Calculated properties

crystal & space group & method & remark & mixing energy relative to Mo and W in the Im-3m structure [meV atom⁻¹] \\
\hline
B2 MoW & Pm-3m & WC & doubtful: it includes the strain energy of another functional's geometry & -10.01 \\